| Compound | Space group | Case | Functional | Remark | Result |
|---|---|---|---|---|---|
| VMoSi4 | C2/m, No. 12 | - | PET-OMAD-S (machine-learned potential) | - | energy of formation -0.57 eV per atom |
| MgB2S4 | I4/m | - | r2SCAN+D3(BJ)-ATM | doubtful: it includes the strain energy of another functional's geometry | energy of formation -0.80 eV per atom |
| In2B3P4As | R3m, No. 160 | - | r2SCAN | - | density of states within about 0.2 eV of the Fermi level 0.081 states/eV per atom |
| Sr4AsP11 | P1, No. 1 | - | r2SCAN | without LO-TO splitting | top optical phonon 472 cm⁻¹ |
| HfZrMoZn | P4mm, No. 99 | - | PBEsol | - | elastic Debye temperature 268.4 K |
| Cr2Mn | Cmcm, No. 63 | biaxially strained by +0.8% in the (010) plane | CHGNet 0.3.0 (machine-learned potential) | - | energy relative to the unstrained cell 0.521 meV/atom; mean in-plane stress, positive in tension 0.817 GPa |
| Mn3Pb | P6_3/mmc, No. 194 | - | LDA | - | net moment 2.69 μB per atom |
| In2AlGaSe4 | P1, No. 1 | - | PBEsol | doubtful | mean electronic relative permittivity 11.99; long-wavelength refractive index (mean over directions) 3.462 |